With DFT-PBEsol, we obtain for a neutral Al monovacancy (site 1 of 6) in Al6 Cu3 Ni2 Pt1 (P4mm) (48-atom supercell, elemental reference states) a defect formation energy of 1.9 eV.
Calculations on a neutral Zr vacancy (site 2 of 2) in ZrSe2 (P63/mmc) (36-atom cell, Se-rich) with HSE06+D3(BJ) (remark: doubtful: it includes the strain energy of another functional's geometry) yield a defect formation energy of 1.1 eV.
With r2SCAN+D3(BJ)-ATM, we obtain for a neutral Ti monovacancy in C3 Mo2 Ti2 (R-3m) (28-atom supercell, elemental reference states) a defect formation energy of 7.5 eV.
With DFT-r2SCAN, we obtain for a neutral F monovacancy in CoF2 (cobaltous fluoride) (Pa-3) (supercell of 24 atoms, under fluorine-rich conditions) (remark: not the ground state; doubtful: the run may have ended in a false, metastable or unconverged electronic or spin state) a defect formation energy of 2.6 eV.